Calculated properties

According to optB88-vdW//rev-vdW-DF2, an adlayer of TiCp on Al-terminated Al3Ti(110) (1.87 nm² cell) (remark: not checked against measurements; the program warned about an electronic state) has an E<sub>f</sub> per adsorbate at 1.6 nm⁻² (average, referenced to Ti(s), CH<sub>4</sub>(g) and H<sub>2</sub>(g)) of 3.87 eV, an E<sub>f</sub> per adsorbate at 3.7 nm⁻² (average, referenced to Ti(s), CH<sub>4</sub>(g) and H<sub>2</sub>(g)) of 4.08 eV and an E<sub>f</sub> per adsorbate at 4.3 nm⁻² (average, referenced to Ti(s), CH<sub>4</sub>(g) and H<sub>2</sub>(g)) of 4.28 eV.
According to hybrid DFT (HSE06), S substituting for O in baddeleyite-type HfO<sub>2</sub> (O site surrounded by 3 Hf atoms averaging 2.08 Å away, m<sub>tot</sub>(q = +5) = 1 μB, m<sub>tot</sub>(q = +4) = 0 μB) (remark: it has rearranged away from the named sites; one charge is never the lowest (negative U); the same atoms are lower as another defect; an unsure charge correction; the host itself traps this carrier about as well) has a charge-state transition level (5+/4+) referenced to the VBM of 0.32 eV and a charge-state transition level (5+/4+) under the CBM of 5.40 eV.
According to optB88-vdW on rev-vdW-DF2 geometries, an ordered monolayer of the alcohol C8H18O (R-OH → RO* + ½ H2, R = octyl) on clean Ru(0001) single-crystal surface (coverage 3.97 molecules nm⁻², 1 per surface cell) (remark: not checked against measurements) has a reaction energy per molecule relative to the uncoated surface and gas-phase molecules (negative = favorable) of -1.58 eV.
According to hybrid DFT (HSE06), a substitutional Bi atom in c-Si (lowest-energy structure taken separately for each charge) has a relaxation volume in charge state 0 of 13.3 Å3, a rate of change of formation energy with (001) in-plane biaxial tensile strain at charge 0 of -102 meV/% and a formation energy change per unit tensile strain under [110] uniaxial stress, defect charge 0 of -48 meV/%.
At the HSE06-D3(BJ)//r2SCAN+rVV10 level, the reaction Mg (adatom) + Ga (top layer) → Mg (top layer) + Ga (adatom) (an adatom's exchange into the top layer) on GaAs(110) surface without adsorbates (periodic surface cell, 1.35 nm²) (remark: not checked against measurements) shows a ΔE<sub>rxn</sub> of 0.19 eV and a reaction energy to the product, at the best site found of -0.41 eV.
According to DFT (r2SCAN), an O atom (bonded to 2 Ga and 1 Zn; 3.76 Å from the defect) at interstitial H (charge -1; as a hydroxyl; nearest metals Zn at 2.5 Å, Zn at 2.6 Å, Zn at 2.7 Å, Ga at 2.8 Å and Ga at 2.8 Å) in amorphous In-Ga-Zn oxide (In:Ga:Zn = 1:3:6) (remark: such values missed their lab check; a learned potential made the glass; metals trap two of the electrons, and in HSE06 such forms are almost never as stable as charge +1) has a C_Q(¹⁷O) of 5.69 MHz and an EFG asymmetry parameter η of 0.59.
At the DFT (r2SCAN) level, Cu in an interstitial position in cassiterite (SnO<sub>2</sub>) (remark: this charge state isn't settled) shows a Bader charge on Cu for defect charge state q = +3 of 1.36 e.
According to HSE06-D3(BJ)//r2SCAN+rVV10, the reaction HfCp(OMe)3 → HfC8H14O3(H)* (in which the surface's O-H bond parts, with what it took from the surface in brackets; HfCp(OMe)3 = (cyclopentadienyl)trimethoxohafnium) on a-Ta<sub>2</sub>O<sub>5</sub> with an OH site density of 4.7 sites/nm² (simulation cell cross-section 1.27 nm²) (remark: not checked against measurements; one patch of a glass that a learned potential made; the slab has a lower form) has an adsorbed-product state energy with respect to the isolated reactants of -2.48 eV.
According to PBEsol on rescaled r2SCAN geometries, a freestanding 0.71-nm-thick (111)-oriented thin film of Al<sub>3</sub>Sc (space group Pm-3m) (slab of 3 atomic layers, ordered Cl adlayer (3.5 atoms/nm²) on the top surface, 300 K, transport along [1-21]) (remark: not checked against measurements) has a Sharvin conductance per unit width of 2.91 G₀/nm, a Sharvin conductance per unit area of 0.320 ×10¹⁵ S/m², a ballistic conductance per unit area relative to bulk of 0.564, a relative conductivity σ/σ<sub>bulk</sub> (constant-τ approximation, same τ for both) of 0.205 and a ballistic conductance ratio G/G<sub>clean</sub> (same crystallographic direction) of 0.962.
According to transition-state theory on rev-vdW-DF2//r2SCAN+rVV10, the reaction Ru(dmbd)(CO)3 → Ru(dmbd)(CO)2* + CO (Ru(dmbd)(CO)3 = tricarbonyl(2,3-dimethylbutadiene)ruthenium) on amorphous MoO3 with 4.1 OH per nm² (a model of molybdenum's native oxide) (1.46 nm² cell, gas at 10 Pa) (remark: this method missed its lab check on sticking probabilities; an approximate top, which may be no true saddle; an electron probably moves on adsorption; its electronic state is in doubt; one patch of a glass that a learned potential made) has an Arrhenius parameter E<sub>a</sub> for the rate constant from the adsorbed state at 250 °C of 1.07 eV and a log10 of the first-order rate constant for reaction of the adsorbed species, in s⁻¹, at 250 °C of 3.1.
According to r2SCAN+rVV10, a neutral Zn atom on Ga's site in GaN(11-20) surface without adsorbates (periodic surface cell, 1.14 nm²) (remark: this method missed its lab check; may include the trapping of the dopant's carrier) has a segregation energy from the fifth atomic layer to the top atomic layer (negative if favourable) of -0.69 eV, a segregation energy from the fifth atomic layer to the second atomic layer (negative if favourable) of -0.16 eV, a seg. energy (5th → 3rd atomic plane, negative if the 3rd is preferred) of -0.11 eV and a segregation energy from the fifth atomic layer to the fourth atomic layer (negative if favourable) of -0.01 eV.
At the DFT (r2SCAN) level, an extra Zn atom in H-free amorphous silicon oxycarbide with 9% C (0 charge state, average over supercells) (remark: the glass is a bond-switching model) shows a Bader atomic charge of Zn at the TS of the hop of 0.38 e, a net spin moment at the migration saddle point of 0 Bohr magnetons, a nearest-neighbor distance of Zn at the transition state of migration of 2.34 Å and a strain energy of the glass at the transition state of migration of 1.71 eV.